Simulation summary

[G₀W₀@r2SCAN] ordered Hf0.75Zr0.25N [Pm-3m, #221]: G0W0 electron lifetime at 2 eV = 7.4 fs, electron IMFP at 2 eV (G0W0) = 6.7 nm, electron IMFP at 5 eV (G0W0) = 1.2 nm, G0W0 hole lifetime at 2 eV = 6.8 fs, G0W0 hole inelastic mean free path at 2 eV = 6.78 nm